Simulation summary

N-vacancy–2H complex near the interface of a Si3N4 overlayer on the polar Al0.25Ga0.75N faces, within Al0.25Ga0.75N at 1.4 Å from interface 1, formed by Si3N4 and the metal-polar (0001) surface of Al0.25Ga0.75N | TASK (remark: one site in one model; shallow levels aren't counted; the passivant doesn't stay bonded at the defect; its depth differs with its charge) | stable charge with the Fermi level at the VBM of Al0.25Ga0.75N 3 e | stable charge with the Fermi level at the CBM of Al0.25Ga0.75N -1 e
Al on Si's site near the interface of SiO2 on the polar faces of Al0.25Ga0.75N, 1.9 Å into the amorphous SiO2 from interface 2, the N face, (000-1), of Al0.25Ga0.75N against SiO2, at a site bonded to 1 N + 3 O | HSE06 (remark: one site in one model; shallow levels aren't counted; includes a wider rearrangement of the stack) | stable charge with the Fermi level at the VBM of Al0.25Ga0.75N 1 e | stable charge with the Fermi level at the CBM of Al0.25Ga0.75N -1 e